Al4Sb3P (#215) by revTPSS (remark: doubtful: it includes the strain energy of another functional's geometry) -> heat of formation -0.16 eV/atom
Hf2VNb3N6 (#156) by MACE-MPA-0 (machine-learned potential) -> heat of formation -1.25 eV/atom
CdSiMoO6 (#149) by PBE -> heat of formation -1.92 eV/atom
vacancy-ordered double perovskite K2OsBr6 by LDA -> heat of formation -1.17 eV/atom
GaAl7N8 (#8) by MACE-MPA-0 (machine-learned potential) -> heat of formation -1.35 eV/atom
TiPtSSe3 (P3m1) by PBE+D3(BJ) -> heat of formation -0.78 eV/atom
TiVGe2Si2 (#5) by PBEsol -> heat of formation -0.47 eV/atom
PtNi3In4 (#146) by PET-OMat-S (machine-learned potential) -> heat of formation -0.16 eV/atom